First-principles data

Formula, Case, Theory, Remark, Initial-state O 1s binding-energy shift (relative to its element's mean in the defect-free film) [eV], Initial-state O 1s binding-energy shift (relative to the same atom without the defect) [eV]
low-density amorphous InGaZnO4 (5.53 g/cm³), "O atom (bonded to 1 Ga and 2 Zn; 2.95 Å from the defect) at interstitial H (charge -1; as H on metal; nearest metals Zn at 1.6 Å, Zn at 1.7 Å, Zn at 2.9 Å, Zn at 3.1 Å and In at 3.3 Å)", DFT-r2SCAN, "not checked against measurements; a learned potential made the glass; usually not the lowest form at this charge; without the cell's charged background, about 0.2 eV higher per unit of positive charge; with the core hole its sign may differ", -0.48, -0.27